Calculations on Mn at the Σ3 (111)[1-10] symmetric tilt grain boundary in fcc Ir (substituting for Ir on the boundary plane, one solute atom per 0.77 nm²) with r²SCAN (remark: this method missed its lab check) yield a segregation energy from a substitutional site in bulk Ir (negative if bound) of -0.14 eV. Calculations on Zr segregant at the coincidence interface between Ir(111) and β-Si<sub>3</sub>N<sub>4</sub>(0001) (substituting on the most open Ir site, one solute atom per 1.60 nm², matched at 25:3 surface cells, rotated by 30°, Si<sub>3</sub>N<sub>4</sub> strained by 3.2% and 3.2%) with r²SCAN (remark: not checked against measurements; an idealized interface, with no sites tried inside the Si3N4) yield a segregation energy from a substitutional site in bulk Ir (negative if bound) of -1.51 eV. Calculations on Ta at the coincidence interface of Ir(111) with O-terminated α-quartz SiO2(0001) (substituting for Ir 0.7 Å from the interface plane, one solute atom per 0.83 nm², matched at 13:4 surface cells, rotated by 13.9°, SiO2 strained by -0.4% and -0.4%) with r²SCAN (remark: not checked against measurements; an idealized interface, with no sites tried inside the SiO2; the partner has distorted; may depend strongly on the coverage) yield a segregation energy from a substitutional site in bulk Ir (negative if bound) of -2.28 eV. With GGA-PBEsol, we obtain for tungsten at the coincidence interface joining Ir(111) to bcc Ta(110) (0.77 nm² of interface per solute atom, supercell with 6:5 surface cells, rotation angle 19.5°, in-plane strains in Ta of 0.8% and -1.3%) (remark: not checked against measurements; an idealized interface, with no sites tried inside the Ta) a segregation energy from a substitutional site in bulk Ir (negative if bound) (most stable site) of 0.11 eV.